First-principles data

DD-RSH-CAM gives interstitial H in λ-praseodymium borate (remark: 4f levels left out) a (−1/+1) thermodynamic transition level above the valence band edge of 5.24 eV and a (−1/+1) thermodynamic transition level below the conduction band edge of 2.78 eV.

hybrid DFT (HSE06) gives a Ge substitutional on P in orthorhombic LaSi2P6 (No. 36) (Wyckoff position 4a (0, 0.08, 0.72)) a (−1/0) thermodynamic transition level above the valence band edge of 0.14 eV and a (−1/0) thermodynamic transition level below the conduction band edge of 1.32 eV.

DFT (r2SCAN) gives monoclinic monocalcium aluminate(001) surface (No. 14) (terminated by 2 O, with O beneath) a shift of the outer O atoms toward the vacuum, relative to the slab midplane of -0.17 Å.

r2SCAN+rVV10 with HSE06 band edges predicts that As on Al's site in Al2SbAs (P-4m2) has an emission FWHM at room temperature for electron capture in charge state +1 of 0.23 eV.